Q: What does r2SCAN give for Heusler LiNi<sub>2</sub>Ge (no spin)?
A: The density is 7.38 g/cm^3, the cohesive energy is 4.00 eV per atom and the DOS at E<sub>F</sub> is 0.593 per eV per atom.